Computed values

Q: What does transition-state theory on rev-vdW-DF2//r2SCAN+rVV10 (no better than guessing on published processes) give for the initial uptake of tetrakis(dimethylamido)hafnium after the inhibitor trimethylamine (100 Pa; a layer with a one-molecule gap in each cell wherever it stays) on clean Ru(0001) vs. amorphous HfO2 with 6.7 OH/nm² (10 Pa precursor partial pressure) (remark: this method missed its lab check on sticking probabilities; first steps on ideal surfaces, not a film's selectivity; one patch of a glass that a learned potential made; this approach missed its lab check on selectivity; uptake on Ru(0001) may be too high)?
A: The log10 uptake rate on Ru(0001) minus log10 uptake rate on HfO2 at 150 °C is -8.4, the log10 uptake rate on Ru(0001) minus log10 uptake rate on HfO2 at 250 °C is -8.8 and the log10 uptake rate on Ru(0001) minus log10 uptake rate on HfO2 at 350 °C is -8.9.

Task: estimate the ωB97X-D3(BJ) result for gaseous IrCl(CO) (name: carbonylchloroiridium).
Answer: interatomic distance d(Ir-Cl) 2.283 angstrom, interatomic distance d(Ir-C) 1.874 angstrom and C–Ir–Cl interatomic angle 180 °

Task: estimate the HSE06 ΔSCF on r2SCAN geometries result for an Al–Al defect pair (Al_Ga–Al_Zn) in indium gallium zinc oxide (P2/m) (Ga and Zn ordered in rows, charge +1, atom: O with 2 Al at 1.80 to 1.83 Å and 1 Zn at 2.03 Å, 1.8 Å from the defect) (remark: such values missed their lab check).
Answer: O 1s binding energy shift with respect to the corresponding site in the pristine bulk 0.64 eV and ΔE_B(O 1s) relative to the perfect-crystal O site average 0.71 eV

Task: estimate the r2SCAN+rVV10 result for the ligand transfer O* + SOCl2 → O-SOCl* + Cl*, which hands Cl to a top Sn atom (originally bonded to 5 O) on bare rutile SnO2(110) (1.29 nm² cell) (remark: sensitive to the slab's thickness).
Answer: Cl-Sn separation at the saddle point (bond formed in the reaction) 2.55 angstrom, S-O separation at the saddle point (bond formed in the reaction) 2.40 angstrom, sulfur-chlorine distance in the transition-state geometry, for the bond that breaks 2.52 angstrom and minimum possible magnitude of the TS imaginary frequency 79 cm⁻¹